First-principles data

| compound | space group | theory | remark | E_f [eV atom⁻¹] |
|---|---|---|---|---|
| Mg4SSe2Te | R3m | PBEsol+D3(BJ) | - | -1.13 |
| strontium thioaluminate | I422, No. 97 | PET-MAD-S 1.6+D3(BJ) (machine-learned potential) | - | -1.76 |
| IrAg₂CuAl₄ | P3m1, No. 156 | vdW-DF-C09 | - | -0.29 |
| Pb₃ZnSTe₃ | Amm2, No. 38 | PET-OMAD-S (machine-learned potential) | - | -0.35 |
| Ni₂Sn | Pmmn, No. 59 | PBEsol | - | -0.10 |
| AlPtS₂ | R3̄m, No. 166 | SCAN | doubtful: it includes the strain energy of another functional's geometry | -0.66 |
| Y₂ZnGeN₄ | I4̄, No. 82 | r2SCAN+D3(BJ)-ATM | - | -0.95 |
| ZrMoS₄ | Pmmn, No. 59 | HSE06 | doubtful: it includes the strain energy of another functional's geometry | -1.09 |
| VCu | P4/mmm, No. 123 | PBEsol | - | 0.12 |
| WAu₅ | R32, No. 155 | vdW-DF-cx | doubtful: it includes the strain energy of another functional's geometry | 0.38 |
| Ca₂La₄Hf₂ON | I4/mmm, No. 139 | LDA | doubtful: it includes the strain energy of another functional's geometry | -0.69 |
| PdCuSi2 | P4/mmm | PBEsol | - | -0.09 |
| AgAuSn₄ | P4/mmm, No. 123 | PBEsol | - | -0.07 |
| ordered In₀.₂₅Ga₀.₇₅P | P3m1, No. 156 | revTPSS | doubtful: it includes the strain energy of another functional's geometry | -0.29 |
| InGaAlP₃ | P3m1, No. 156 | LDA | doubtful: it includes the strain energy of another functional's geometry | -0.38 |
| Ag₂ZnSiSe₂S₂ | C2, No. 5 | optPBE-vdW | - | -0.48 |